H2O adsorbed on a full inhibitor layer of aniline (bound by aniline → C6H6N* + ½ H2; 2.6 per nm²) on clean molybdenum (110) surface (surface cell area 1.54 nm²) was studied in RPBE//r2SCAN+rVV10 (remark: r2SCAN+rVV10 missed its lab check on layers' densities and losses), where its molecular adsorption energy, E(surface + molecule) − E(surface) − E(molecule) equals -0.01 eV.

Acetone adsorbed on methylated amorphous SiO2 (a model of SiOCH), with 2.8 Si-CH3 and 1.4 OH per nm² (1.45 nm² cell) was studied in r2SCAN+rVV10 (remark: not checked against measurements; one patch of a glass that a learned potential made; the slab may have a lower form), where its molecular adsorption energy, E(surface + molecule) − E(surface) − E(molecule) equals -0.83 eV.

H2 adsorbed on Cu(100), with half a layer of Cl in fourfold hollows (c(2×2)) (surface cell area 1.01 nm²) was studied in RPBE//r2SCAN+rVV10 (remark: not checked against measurements), where its molecular adsorption energy, E(surface + molecule) − E(surface) − E(molecule) equals 0.03 eV.

Within optB88-vdW//r2SCAN+rVV10, tetrakis(dimethylamido)hafnium adsorbed on a full inhibitor layer of butylamine (bound by BuNH2 → C4H11N*; 1.7 per nm²) on a-Si3N4 with 4.3 NH2/nm² and 4.3 NH/nm² (surface cell area 1.16 nm²) (remark: not checked against measurements; one patch of a glass that a learned potential made; the reference layer relaxed to a lower form; the slab has a lower form) is found to have a molecular adsorption energy, E(surface + molecule) − E(surface) − E(molecule) of -1.40 eV.

Within optB88-vdW//r2SCAN+rVV10, tetrakis(ethylmethylamido)hafnium adsorbed on a full inhibitor layer of butanethiol (bound by BuSH → C4H9S* + ½ H2; 5.7 per nm²), less one molecule per cell, on clean ruthenium (0001) surface (surface cell area 1.57 nm²) (remark: not checked against measurements) is found to have a molecular adsorption energy, E(surface + molecule) − E(surface) − E(molecule) of -1.01 eV.

MoO2Cl2 adsorbed on a full inhibitor layer of 3-hexyne (bound by hexyne → C6H9* + ½ H2; 3.4 per nm²), less one molecule per cell, on bare W(110) (1.48 nm² cell) was studied in r2SCAN+rVV10 (remark: not checked against measurements), where its molecular adsorption energy, E(surface + molecule) − E(surface) − E(molecule) equals -4.78 eV.

Within optB88-vdW//r2SCAN+rVV10, MoCl5 adsorbed on a full inhibitor layer of acetylacetone (enol) (bound by Hacac + OH* → C5H7O2* + H2O; 3.6 per nm²) on OH-terminated amorphous Al2O3 (7.2 OH nm⁻²) (surface cell area 1.11 nm²) (remark: not checked against measurements; one patch of a glass that a learned potential made; the adsorbed precursor is ionized, so this holds only at about one per cell; the slab has a lower form) is found to have a molecular adsorption energy, E(surface + molecule) − E(surface) − E(molecule) of -1.07 eV.

Within HSE06-D3(BJ)//r2SCAN+rVV10, GeCl4 adsorbed on a-Si2N2O with NH2, OH and NH surface densities of 1.7, 3.4 and 3.4 nm⁻² (surface cell area 1.18 nm²) (remark: not checked against measurements; includes a surface proton's move; one patch of a glass that a learned potential made; the slab has a lower form) is found to have a molecular adsorption energy, E(surface + molecule) − E(surface) − E(molecule) of -0.83 eV.